## In<sub>5</sub>N<sub>3</sub>P<sub>2</sub> (space group Cm, #8), substitutional Hg impurity at the In site (site 3 of 5), 1/15 substitution
r2SCAN+SOC results
remark: doubtful: it includes the strain energy of another functional's geometry
substitution energy E<sub>sub</sub>: 1.05 eV